crystal & symmetry & case & theory & remark & result \\
\hline
gas-phase insertion reaction of SiHCl with WO2Cl2 giving WO2(SiHCl2)Cl & - & - & ωB97M-V//ωB97X-D3(BJ) & this method missed its lab check on transition metals' reaction enthalpies & molar reaction enthalpy ΔrH at T = 298 K -156.6 kJ mol⁻¹; molar Gibbs energy change on reaction at 100 °C and a pressure of 1 bar -95.2 kJ mol⁻¹; molar Gibbs energy change on reaction at 200 °C and a pressure of 1 bar -77.7 kJ mol⁻¹; molar Gibbs energy change on reaction at 300 °C and a pressure of 1 bar -60.1 kJ mol⁻¹; molar Gibbs energy change on reaction at 400 °C and a pressure of 1 bar -42.5 kJ mol⁻¹ \\
Ga vacancy decorated with 2 H near the a-Al2O3/a-InGaZnO4 heterointerface & - & 2.2 Å deep in a-InGaZnO4, measured from interface 1 & TASK & one site in one model; one charge is only metastable; the glass itself may hold the carrier; includes a wider rearrangement of the stack; a broken-symmetry spin state; the same calculation in HSE06 missed its lab check & Et − Ev (+4/+3), a-InGaZnO4 -0.83 eV \\
freestanding Ga2O3 membrane with (100) faces and 6 cation layers, taken from the β polymorph (C2/m) & - & indexed on a 12.2 × 3.0 × 5.8 Å cell, 2×1 cell, bare, doped with 1 Si for Ga and 1 N for O per 35 Å² cell, dopants in the outermost cation layer & r2SCAN+rVV10 & not checked against measurements & effective coordination number averaged over Si sites 4.0; ⟨d_bond⟩ of Si 1.700 Å; average net Bader charge per Si atom 3.15 e; mean cation coordination number of N 3; ⟨d_bond⟩ of N 1.860 Å; average net Bader charge per N atom -1.85 e \\
the gas-phase dissociation MoCl5(NiPr2)⁺ (rearranged) → MoCl5⁺ + NiPr2 & - & - & ωB97M-V//ωB97X-D3(BJ) & not checked against measurements; the ion is at best metastable & dissociation energy at 0 K 2.24 eV \\
tetragonal TiTaN2 & I4_1/amd & F at a vacancy trap on the Ta sublattice & RPBE on rescaled r2SCAN geometries & not checked against measurements; the real crystal is probably full of vacancies, unlike this ideal one; the lone vacancy reconstructs, with one Ti atom moved from its own site to a site of Ta & log10 of the vacancy concentration per host atom required to trap 50% of the F at 100 °C -20.2; log10 of the vacancy concentration per host atom required to trap 50% of the F at 400 °C -11.1; log10 of the vacancy concentration per host atom required to trap 50% of the F at 800 °C -6.9 \\
O vacancy with added H near the amorphous HfO2/amorphous Al2O3 interface & - & 0.9 Å deep in a-HfO2, measured from interface 1 & HSE06 & one site in one model & total spin magnetization in charge state +1 0.00 Bohr magnetons; shortest bond distance from the H atom, to a neighbouring Hf, charge state +1 1.890 Å; IAO atomic charge of H for the defect in charge state +1 -0.28 e \\
(010) surface of NiSi (indexed in Pnma with b as the shortest axis), initially clean, following adsorption of 0.9 sulfur atoms per nm² & - & removal of one surface atom as Ni(g), in-plane supercell area: 1.13 nm2 & rev-vdW-DF2//r2SCAN+rVV10 & not checked against measurements; a rebuilt layer, which a real surface needn't reach; an upper bound; the starting surface has a lower form & ΔE_rem (minimum over sites found, any ligands supplied by the surface) 6.10 eV \\
polar orthorhombic (Pca21) ZrO2 with Ga on 6.25% of the cation sites and compensating vacancies on 1.56% of the O sites & - & (001) film at +1% biaxial strain, one quasi-random Zr30Ga2O63 cell, lowest unconstrained path found for polarization reversal in 32 formula units & LDA & not checked against measurements; the path passes a structure below both polar states & switching barrier Eb 21.6 meV per formula unit \\
third transition state in the aqueous cleavage of the In-O bond of [In(OH)3-OSi(OH)3]⁻ (a cluster model of a silicate of In) by HF & - & 3 further explicit waters, etchant at 1 mol/L, a path on which the metal first binds the new group; at this point: In-O breaks & B3LYP-D4/C-PCM & - & In–O_LG distance (LG: leaving group) 2.664 Å; imaginary frequency (absolute value) 67 cm⁻¹ \\
Al(CH3)3 on γ-TiAl(110), Al-terminated, precovered with I (6.6 nm⁻²) & - & periodic surface cell of 1.37 square nanometres & RPBE//rev-vdW-DF2 & the same calculation in rev-vdW-DF2 missed its lab check on clean surfaces; the surface itself rearranges; may include a further rebuilding of the surface & surface binding energy of the adsorbate, Eb (negative if bound) 0.14 eV \\
NiCl2/Al(CH3)3 thermal ALD of Ni2Al3 (NiCl2 dosed first) on Al-terminated Ni2Al3(10-11) & - & doses: 10 Pa for 2 s then 100 Pa for 10 s, with 5 s purges & a mean-field microkinetic model on optB88-vdW//rev-vdW-DF2 (worse than guessing on published processes) & this model missed its lab check; growth may be false or begin too cold, as the functionals may put it too far downhill; growth from the precursor alone may be false; saturation is unsure, as dense layers rebuild the surface; no growth of Ni2Al3, with solid C favoured & net growth per cycle (GPC) of Al at 200 °C 0.00 atoms/nm²; net growth per cycle (GPC) of Ni at 200 °C 0.00 atoms/nm² \\
(10-14) FeCl2 surface & - & reaction Fe* + pyridine(g) → Fe(py)* (py = pyridine) at a top Fe atom (originally bonded to 5 Cl), in-plane supercell area: 1.50 nm2 & rev-vdW-DF2//r2SCAN+rVV10 & not checked against measurements; its electronic state is in doubt & reaction energy for uptake of the ligand -1.11 eV \\